DFT results

With HISS, we obtain for oxygen interstitial near the heterointerface of an amorphous HfO₂ film on amorphous InGaZn₄O₇ (0.5 Å into the amorphous InGaZn4O7 from interface 1, bonded to 1 Ga + 1 Hf + 1 O at charge 0, bonded to 1 Ga + 1 Hf + 2 Zn at charge -2) (remark: one site in one model; the glass itself may hold the carrier; the same calculation in HSE06 missed its lab check) an E(0/-2) − EV, with EV of amorphous InGaZn₄O₇ of 2.55 eV.